First-principles data

We ran PBE+D3(BJ) on a neutral indium-site vacancy (site 1 of 3) in trigonal GaIn₃Te₂Se₂ (P3m1, #156) (supercell of 32 atoms) and found that its average outward displacement of the defect's nearest neighbors is -0.711 Å and its maximum change in position of a host atom is 1.355 Å.
When a neutral Se vacancy (site 1 of 5) in Pt3TeSe5 (P3m1) (36-atom cell) is calculated with PBE+D3(BJ), the average outward displacement of the defect's nearest neighbors is 0.006 Å and the maximum change in position of a host atom is 0.128 Å.